Calculated properties

Fe5Ni4 [I4/mmm], (109) surface by DFT-r2SCAN → electron work function 4.87 eV
L21 CuRh2Sn(331) slab by DFT-r2SCAN → electron work function 4.60 eV
cubic OsSc2Zn(111) slab [Fm-3m, cubic] by DFT-r2SCAN → electron work function 3.34 eV
monoclinic Au4GeMg5(510) slab [C2/m, monoclinic] by DFT-r2SCAN → electron work function 4.04 eV
rhombohedral AgIn2Li2(01-15) slab [R-3m, rhombohedral] by DFT-r2SCAN → electron work function 4.01 eV
orthorhombic trinickel boride(101) slab [Pnma, orthorhombic], non-spin-polarized by DFT-PBEsol → electron work function 4.84 eV
tetragonal CdPt(110) slab [P4/mmm, tetragonal] by DFT-r2SCAN → electron work function 4.42 eV
tetragonal Ga3Sc5(102) slab [I4/mcm, tetragonal] by r2SCAN+rVV10 → electron work function 3.84 eV
tetragonal LaSbTe(001) slab [P4/nmm, tetragonal] by DFT-r2SCAN → electron work function 5.43 eV
Zr5NiGe3 [P63/mcm], (0001) surface, no spin by DFT-r2SCAN → electron work function 3.32 eV
monoclinic SSc6Se2(10-4) slab [P2_1/c, monoclinic] by DFT-r2SCAN → electron work function 3.31 eV
hexagonal IrMn3(10-10) slab [P6_3/mmc, hexagonal] by DFT-r2SCAN → electron work function 4.27 eV